Simulation summary

Crystal & Space group & Theory & Result \\
\hline
potassium hexafluoropalladate(IV) & Fm$\bar{3}$m & GGA-PBEsol & shear modulus (Hill average) 9.77 GPa; Young's modulus (Hill average) 25.20 GPa; elastic constant C11 33.24 GPa; elastic constant C12 13.32 GPa; elastic constant C44 9.65 GPa \\
ordered In$_{0.5}$Ga$_{0.5}$Sb & Cm & LDA & volume 31.1 Å³ per atom \\